Computed values

1. Ba₃Ti₂Ta₂O₁₂ (Pn3̄m): HSE06 hybrid DFT magnetic moment 0.00 μB per atom
2. CsPt₃In₄ (P4/mmm): r2SCAN meta-GGA magnetic moment 0.00 μB per atom
3. Sr₅Cr₂O₇ (Immm): r2SCAN meta-GGA magnetic moment 0.00 μB per atom
4. CsRh4Al2Si2 (P4/mmm): r2SCAN meta-GGA magnetic moment 0.00 μB per atom
5. Ni₉Zn₂SbN₃ (P4/mmm): r2SCAN meta-GGA magnetic moment 0.00 μB per atom
6. KSrMg₂Sn₂ (P4/nmm): r2SCAN+rVV10 magnetic moment 0.00 μB per atom
7. Ti4MoC5 (R-3m): r2SCAN meta-GGA magnetic moment 0.00 μB per atom
8. YNiZn11 (C2/m): r2SCAN meta-GGA magnetic moment 0.00 μB per atom
9. LiMnSc₃HfTe₈ (R3m): r2SCAN meta-GGA (remark: the magnetic order is undecided) magnetic moment 0.36 μB per atom
10. SnNbS₂ (P6₃/mmc): r2SCAN+rVV10 magnetic moment 0.00 μB per atom
11. Zr₃PS₄ (R3̄m): DFT (PBEsol) magnetic moment 0.00 μB per atom
12. Ta3Hg2C2 (R-3m): DFT (PBEsol) magnetic moment 0.00 μB per atom
13. AgHgAl (P-3m1): r2SCAN meta-GGA magnetic moment 0.00 μB per atom
14. SmPt4In (F-43m): r2SCAN meta-GGA (remark: 4f moments left out) magnetic moment 0.00 μB per atom
15. LuAlTe3 (Pnma): HSE06+D3 magnetic moment 0.00 μB per atom
16. Ba15EuNi16O32 (Pm): r2SCAN+U (remark: the magnetic order is undecided) magnetic moment 0.11 μB per atom